First-principles data

hybrid DFT (HSE06) gives C_Si in β-silicon nitride (charge +1, spin 1/2, about Cs symmetry, nucleus: N with 3 Si at 1.73 Å, 2.8 Å from the atom with the most spin, mean of 2 alike) a l = 1 component of the spin population in the atom's PAW sphere of 0.012 electrons.
hybrid DFT (HSE06) gives Ir_Si in low quartz (silica) (charge 0, spin 3/2, about C1 symmetry, nucleus: O with 1 Si at 1.61 Å and 1 Ir at 1.84 Å, 1.84 Å from the atom with the most spin) a l = 1 component of the spin population in the atom's PAW sphere of 0.201 electrons.
hybrid DFT (HSE06) predicts that the F_O–H_i pair in sapphire (aluminum oxide) (charge +1, spin 1/2, about C1 symmetry, nucleus: O with 4 Al at 1.86 to 1.99 Å and 1 H at 1.99 Å, 1.99 Å from the atom with the most spin) (remark: this charge is never the stable one) has a l = 1 component of the spin population in the atom's PAW sphere of 0.058 electrons.
hybrid DFT (HSE06) predicts that C on O's site next to N on O's site in monoclinic HfO2 in P21/c (charge +2, spin 1/2, on the O site with 3 Hf at a mean 2.08 Å and the O site with 3 Hf at a mean 2.08 Å, about C1 symmetry, nucleus: O with 4 Hf at 2.12 to 2.25 Å, 2.59 Å from the atom with the most spin) has a l = 1 component of the spin population in the atom's PAW sphere of 0.012 electrons.
hybrid DFT (HSE06) predicts that B on Ga's site next to interstitial N in wurtzite GaN in P63mc (charge 0, spin 1/2, about Cs symmetry, nucleus: N with 1 N at 1.35 Å and 3 Ga at 1.94 to 2.01 Å, 1.35 Å from the atom with the most spin) has a l = 1 component of the spin population in the atom's PAW sphere of 0.143 electrons.